Computed values

H-covered Si(111), reaction BH3(g) + H* → BH2* + H2(g) (exchange with a surface group; the two bonds swap partners) at a surface Si atom, 1.15 nm² cell by r2SCAN+rVV10 => ΔE_ZPE of adsorption, prior to reaction 0.12 eV, ZPE(separated products) − ZPE(separated reactants) -0.10 eV
hydroxylated monoclinic HfO2(-111), OH_t = 2.3 nm⁻² and OH_br = 2.3 nm⁻² (t = terminal, br = bridging), etch step *Hf + *OH + HI(g) → *Hf-I + H2O(g) (HI turning OH into H2O), 1.31 nm² cell by r2SCAN+rVV10 => zero-point vibrational energy correction to the adsorption energy before reaction 0.05 eV, ZPVE correction to ΔE_rxn (separated products relative to separated reactants) 0.06 eV
hydroxylated (101) surface of α-cristobalite SiO2, 4.9 OH nm⁻², all single silanols, reaction O-H* + Ni(acac)2 → O-Ni(acac)* + Hacac (first ligand exchange), 1.63 nm² cell by r2SCAN+rVV10 => ΔE_ZPE of adsorption, prior to reaction 0.00 eV, ZPE(separated products) − ZPE(separated reactants) -0.02 eV
clean GaN(10-10) slab, etch step *GaCl + Cl2(g) → *GaCl-Cl + Cl (on 1 N) (Cl2 splitting its Cl-Cl bond; once the site has reacted with 1 Cl2), 0.99 nm² cell by r2SCAN+rVV10 => zero-point vibrational energy correction to the adsorption energy before reaction 0.02 eV
adsorbate-free α-Al2O3(0001), ligand transfer O* + Hacac → O-H* + acac*, which hands acac to a top Al atom (originally bonded to 3 O), 1.37 nm² cell by r2SCAN+rVV10 => zero-point vibrational energy correction to the adsorption energy before reaction 0.03 eV, zero-point energy correction to the reaction energy, from separated reactants to product 0.04 eV
TiO2 (rutile, P4₂/mnm, clean (110) surface), ligand transfer O* + CCl4 → O-CCl3* + Cl*, which hands Cl to a top Ti atom (originally bonded to 5 O), 1.15 nm² cell by r2SCAN+rVV10 (remark: sensitive to the slab's thickness) => zero-point vibrational energy correction to the adsorption energy before reaction 0.02 eV
β-Si3N4(0001) surface with 6.0 NH2/nm² and 6.0 NH/nm², reaction N-SiH2I* + NH2 → N-SiHI* + NH3 (hydrogen abstraction by a radical; following N-H* + SiH2I2 → N-SiH2I* + HI; the grafted Si is bonded to one NH of the surface), 1.50 nm² cell by r2SCAN+rVV10 (remark: no other adsorption site was searched) => ΔE_ZPE for reactant adsorption before reaction 0.04 eV
OH-covered wurtzite ZnO(0001) with 5.6 bridging OH groups per nm², reaction O-H* + SnBr4 → O-SnBr3* + HBr (first ligand exchange), 1.08 nm² cell by r2SCAN+rVV10 (remark: the polar slab has an unscreened field) => ΔE_ZPE of adsorption, prior to reaction 0.05 eV, ZPE(separated products) − ZPE(separated reactants) -0.13 eV
otherwise H-covered AlN(0001), reaction NH3(g) + Cl* → NH2* + HCl(g) (exchange with a surface group; the molecule's H atom bonds to the surface group's Cl atom, and the rest of the molecule stays on the surface) at a surface Al atom, H on three top atoms in four, a neighbouring Al bears H, 1.00 nm² cell by r2SCAN+rVV10 => ΔE_ZPE of adsorption, prior to reaction 0.14 eV, ZPE(separated products) − ZPE(separated reactants) -0.04 eV
otherwise hydrogen-covered germanium (001)-(2×1) surface, reaction Ga(CH3)3(g) → Ga(CH3)2* + CH3* (dissociative adsorption) at the two atoms of one dimer (bare Ge and bare Ge), 2.56 nm² cell by r2SCAN+rVV10 => ΔE_ZPE of adsorption, prior to reaction 0.04 eV, zero-point energy correction to the reaction energy from the separated reactants to the product 0.07 eV
Si(001)-(2×1)-Cl surface, reaction SiH4(g) + Cl* → H* + SiH3Cl(g) (exchange with a surface group; the two bonds swap partners) at a surface Ge atom next to Si, 2.36 nm² cell by r2SCAN+rVV10 => ΔE_ZPE of adsorption, prior to reaction 0.03 eV